Calculated properties

* KLiPdO2 [C2/m]: r2SCAN average distance from the Li site to its 17 nearest neighbors 3.101 Å